Calculated properties

monoclinic intermetallic CrIr$_{2}$Ag (C2/m) by DFT (r2SCAN) -> magnetic moment 0.05 Bohr magnetons per atom
Ag5PO4 (Pmn21) by r²SCAN+rVV10 -> magnetic moment 0.00 Bohr magnetons per atom
orthorhombic intermetallic FeNi$_{4}$Al$_{6}$ (Immm) by DFT (r2SCAN) -> magnetic moment 0.00 Bohr magnetons per atom
Nd2Tb4O8(O2) (P-1) by DFT (r2SCAN) (remark: 4f moments left out) -> magnetic moment 0.00 Bohr magnetons per atom
MnCo2Ga4 (Cmmm) by DFT (r2SCAN) -> magnetic moment 0.00 Bohr magnetons per atom
rhombohedral titanium tungsten carbide TiWC$_{2}$ (R-3m) by DFT (r2SCAN) -> magnetic moment 0.00 Bohr magnetons per atom
hexagonal platinum hafnium sulfide PtHf$_{2}$S$_{5}$ (P6$_{3}$/mmc) by r²SCAN+rVV10 -> magnetic moment 0.00 Bohr magnetons per atom
orthorhombic silver metasilicate (P2$_{1}$2$_{1}$2$_{1}$) by r²SCAN+rVV10 -> magnetic moment 0.00 Bohr magnetons per atom
monoclinic intermetallic Cu$_{2}$TaAl (P2$_{1}$) by DFT (r2SCAN) -> magnetic moment 0.00 Bohr magnetons per atom
cubic Hg$_{4}$Se$_{3}$IF (P-43m) by r²SCAN+rVV10 -> magnetic moment 0.00 Bohr magnetons per atom
orthorhombic titanium ruthenium oxide Ti$_{2}$RuO$_{6}$ (Pmn2$_{1}$) by r²SCAN+U -> magnetic moment 0.00 Bohr magnetons per atom
trigonal zinc manganese chromium telluride ZnMnCrTe$_{3}$ (P3m1) by r²SCAN+rVV10 (remark: the magnetic order is undecided) -> magnetic moment 0.64 Bohr magnetons per atom
AlHTe (Pnnm) by r²SCAN+rVV10 -> magnetic moment 0.00 Bohr magnetons per atom
orthorhombic copper palladium oxide Cu$_{4}$PdO$_{5}$ (Cccm) by hybrid DFT (HSE06) -> magnetic moment 0.00 Bohr magnetons per atom
monoclinic GeV$_{2}$Se$_{5}$ (P2$_{1}$/m) by r²SCAN+rVV10 -> magnetic moment 0.00 Bohr magnetons per atom
orthorhombic yttrium gold oxide YAu$_{3}$O$_{6}$ (Pmmn) by DFT (r2SCAN) -> magnetic moment 0.00 Bohr magnetons per atom